DFT results

K₂PmTbSe₄ (space group P2/m, #10) by r²SCAN+rVV10 -> E(VB) − E(VB−1) 0.00 eV
C₁₈H₂₀Li₂O₁₂ (space group P1̄, #2) by r²SCAN+rVV10 -> E(VB) − E(VB−1) 0.93 eV
Cs2ZnBr4 (space group P21/m) by r²SCAN+rVV10 -> E(VB) − E(VB−1) 0.01 eV
Pb₃TeO₆ (space group R3̄, #148) by r2SCAN -> E(VB) − E(VB−1) 0.02 eV
Sr2ZnBr6 (space group P21/c) by r²SCAN+rVV10 -> E(VB) − E(VB−1) 0.00 eV
C₂₂H₂₈Ag₂N₄O₁₀S₂ (space group P1̄, #2) by r²SCAN+rVV10 -> E(VB) − E(VB−1) 0.12 eV
C₁₄H₁₂BrNO₄ (space group C2, #5) by r²SCAN+rVV10 -> E(VB) − E(VB−1) 0.00 eV
Zn(AsF₆)F (space group Imma, #74) by r2SCAN -> E(VB) − E(VB−1) 0.44 eV